Simulation summary

Formula & Space group & Theory & Remark & Energy of mixing from Mg3Cd3SeSTe4 and Zn3Cd3SeSTe4 in the Cm structure [meV/atom] \\
\hline
Cd3 Mg2 S1 Se1 Te4 Zn1 & Cm, No. 8 & SG4 & doubtful: it includes the strain energy of another functional's geometry & -1.758 \\